Calculated properties

compound & symmetry & functional & remark & energy above hull [meV/atom] & density [g/cm³] & observed \\
\hline
NdAlO3 & R-3c & r2SCAN & 4f levels left out & 0.0 & 6.86 & density = 6.89 g/cm³ (perovskite, from unit-cell volume) \\